Simulation summary

We ran DFT (r2SCAN) on a neutral vacancy on the Si sublattice in Co2CaSiP (I4mm) (25-atom cell) and found that its DOS near EF (about ±0.4 eV) is 0.519 states/eV per atom.
We ran hybrid DFT (HSE06) on Co substituting for Pt (4-fold site) in Sr2Pt3ZnGe4 (P-4m2) (6.67% Co) and found that its DOS near EF (about ±0.4 eV) is 0.337 states/eV per atom.
When BiAlLa6 (P4/mmm) is calculated with DFT (r2SCAN), the DOS near EF (about ±0.4 eV) is 1.179 states/eV per atom.
We ran DFT (PBEsol) on a Cr dopant on a Ge site in NiPdGe (P4/nmm) (1 in 8) and found that its DOS near EF (about ±0.4 eV) is 0.405 states/eV per atom, its spin polarization around the Fermi energy is 48.25 %, its net spin magnetisation per cell is 3.245 Bohr magnetons and its maximum spin magnetic moment on a single atom is 2.773 Bohr magnetons.
When a Hf dopant on a Ti site (site 2 of 2) in Ti3LaBa2O9 (P2/m) (1 in 6) is calculated with DFT (r2SCAN), the DOS near EF (about ±0.4 eV) is 0.242 states/eV per atom.
When a neutral vacancy on the Rh sublattice in Pd3Pt3Rh (R-3) (28-atom cell) is calculated with DFT (r2SCAN), the DOS near EF (about ±0.4 eV) is 1.472 states/eV per atom.
When a Li dopant on an Ag site (site 6 of 6) in Sn3CuAg11Sb (Pmm2) (1 in 22) is calculated with hybrid DFT (HSE06), the DOS near EF (about ±0.4 eV) is 0.228 states/eV per atom.
We ran r2SCAN+SOC on a neutral Ti antisite on the Zr site in Zr2Ti4C5 (R-3m) (33-atom cell) and found that its DOS near EF (about ±0.4 eV) is 0.474 states/eV per atom.
We ran DFT (PBEsol) on Si substituting for O (next to 1 Ir) in Ba2IrO4 (I4/mmm) (1 in 20) and found that its DOS near EF (about ±0.4 eV) is 0.485 states/eV per atom.
We ran optPBE-vdW on a neutral vacancy on the Mo sublattice (15-fold site) in NiMo9Si6 (C2) (32-atom cell) and found that its DOS near EF (about ±0.4 eV) is 0.645 states/eV per atom.
When a neutral vacancy on the C sublattice (site 6 of 6) in MoW3Si2C6 (P3m1) (48-atom cell) is calculated with r2SCAN+SOC, the DOS near EF (about ±0.4 eV) is 0.419 states/eV per atom.
When Al2Co2NbTi (Pm) is calculated with AM05, the DOS near EF (about ±0.4 eV) is 0.694 states/eV per atom.
When a neutral vacancy on the Si sublattice (site 2 of 13) in Ge2Si13C (Cm) (32-atom cell) is calculated with HISS, the DOS near EF (about ±0.4 eV) is 0.082 states/eV per atom.
We ran DFT (PBEsol) on a neutral As interstitial in Sc3AsS2 (Immm) (30-atom cell) and found that its DOS near EF (about ±0.4 eV) is 0.404 states/eV per atom.
We ran SOGGA11 on a neutral Mn antisite on the Ni site (site 2 of 5) in Ni14MnAs (P4/mmm) (32-atom cell) and found that its DOS near EF (about ±0.4 eV) is 1.431 states/eV per atom, its spin polarization around the Fermi energy is -21.75 %, its net spin magnetisation per cell is 20.53 Bohr magnetons and its maximum spin magnetic moment on a single atom is 3.013 Bohr magnetons.
We ran hybrid DFT (HSE06) on Ni6CoGe (Cm) (close pair) (remark: doubtful: the run may have ended in a false, metastable or unconverged electronic or spin state) and found that its DOS near EF (about ±0.4 eV) is 0.248 states/eV per atom, its spin polarization around the Fermi energy is -13.04 % and its net spin magnetisation per cell is 12.27 Bohr magnetons.